Cd2Sr2SbAsF2 (Pmma, No. 51), carriers: holes by HSE06 with spin-orbit coupling where it matters, averaged at 300 K, over all directions => HSE06 mean hole effective mass mh* 0.47 m_0
Cd3Te2Se (Cc, No. 9) by HSE06 with spin-orbit coupling where it matters, averaged at 300 K, over all directions => HSE06 mean hole effective mass mh* 0.56 m_0